GGA-PBEsol gives diffusion of interstitial He in CaF2-type CoSi2 (path: the lowest for long-range travel) (remark: it may have changed its form; not checked against measurements) an E_m under [100] uniaxial stress at -1% strain (most favourable orientation) of 3.195 eV.
RPBE//rev-vdW-DF2 predicts that the reaction Ru(cymene)(tmm)* → Ru(cyclo[C(CH(CH3)2)CHCHC(CH2)CHCH])(tmm)* + H* on Ru(0001) precovered with 10.1 H per nm² (1.59 nm² cell, cymene: p-cymene, tmm: trimethylenemethane) (remark: the search may have missed a lower arrangement of the layer; the reactant is unbound in this method, so this means little) has a forward activation barrier from the adsorbed reactant of 0.24 eV.
r²SCAN predicts that an O atom (neighbours Zn at 1.93 Å (which has 4 O), Zn at 2.11 Å (4 O), In at 2.18 Å (5 O), In at 2.33 Å (5 O); 2.49 Å from the defect) at an O vacancy (charge +2; the missing O was bonded to 1 In and 3 Zn; nearest metals Zn at 2.2 Å, In at 2.3 Å, Zn at 2.5 Å, Zn at 2.5 Å and Zn at 3.4 Å) in amorphous multicomponent oxide with In, Ga and Zn cations in a mole ratio of 3:1:2 (remark: not checked against measurements; a learned potential made the glass; without the cell's charged background, about 0.2 eV higher per unit of positive charge; with the core hole its sign may differ) has an O 1s XPS binding energy shift (initial-state approximation) referenced to the mean of all O sites in the defect-free film of 0.51 eV and an initial-state O 1s core-level shift (CLS) from the same atom's binding energy in the pristine structure of 0.82 eV.
HSE06+rVV10 on r²SCAN+rVV10 geometries gives free-standing monolayer 1H-MoS2 with one Nb_Mo substitutional defect and one adsorbed Pd atom (adsorption site, 81-atom periodic sheet) an E_HOMO vs. vacuum level on the side with the atom of -6.13 eV and a lowest unoccupied level relative to vacuum on the atom side of -5.45 eV.